First-principles data

Task: estimate the PBEsol on HSE06 geometries result for the (N_Ge + Si_Ge) complex in Ge (germanium) (at the measured lattice, charge 0, spin 1/2, about Cs symmetry, nucleus: Ge with 4 Ge at 2.45 Å, 4.0 Å from the atom with the most spin) (remark: the isotropic part lacks core polarization).
Answer: ⁷³Ge Fermi contact hyperfine interaction -13.2 MHz and anisotropic ⁷³Ge hyperfine coupling constant b (A∥ = a + 2b) -1.68 MHz